Crystal	Symmetry	Method	Formation energy per atom [eV/atom]
SrNiN	Pnma	r2SCAN+rVV10	-0.62